Computed values

OFR2 gives Ta₈B₁₅P in P6̄m2 a D(E) averaged from about 0.4 eV below to about 0.4 eV above EF of 0.347 states/eV per atom.
r2SCAN meta-GGA gives Ag replacing Tl (site 2 of 2) in AuTlSb in Pna2₁ (1/8 substitution) a unit-cell edge length a of 6.642 angstrom, a lattice parameter b of 14.58 angstrom, a lattice parameter c of 6.532 angstrom, an average distance from the dopant site to its 4 nearest neighbors of 2.886 angstrom and a ΔV/V (per-atom volumes) of -1.660 %.
r2SCAN meta-GGA predicts that BaMgBiF in P4/nmm has a me* of 0.34 m_0.
rVV10 predicts that a sheet of Ag2RhBr6 in P-31m (1 layer) has a work function of 6.37 eV.
r2SCAN meta-GGA gives B substituting for Cu in SrCu2O2 in I41/amd (25% B) (remark: doubtful: the cell's symmetry or starting geometry may have kept it from a lower structure) an average distance from the dopant site to its 2 nearest neighbors of 1.261 angstrom and a ΔV/V (per-atom volumes) of 2.864 %.
r2SCAN meta-GGA gives Ru substituting for Pt in B20 PtAl in P213 (1 in 16) a D(E) averaged from about 0.4 eV below to about 0.4 eV above EF of 0.314 states/eV per atom.
DFT (PBEsol) gives IrCu₇ in Pmmm a V/N of 11.8 Å3/atom.
r2SCAN meta-GGA predicts that the (112̄0) O3-NaCoO₂ surface (7.2 Å thick film) (remark: doubtful: the run may have ended in a false, metastable or unconverged electronic or spin state) has a max. atomic spin moment ms of 3.007 μ_B.
HISS gives the (010) Cd₄HgS₄Se surface in Imm2 (8.3 Å thick film) a calculated band-gap energy of 2.30 eV.
SevenNet-0 (machine-learned potential) gives V₃Cr₂ in I4/mmm an elastic stiffness coefficient c11 of 285.6 GPa, an elastic stiffness coefficient c12 of 164.6 GPa, an elastic stiffness coefficient c13 of 177.1 GPa, an elastic stiffness coefficient c33 of 289.1 GPa and an elastic stiffness coefficient c44 of -54.88 GPa.
r2SCAN meta-GGA gives Cs₂MgBr₄ in I4/mmm a V/N of 37.1 Å3/atom.
WC predicts that the (112̄0) K₆AsBi surface in P6̄m2 (5.9 Å thick film) has a calculated band-gap energy of 0.41 eV.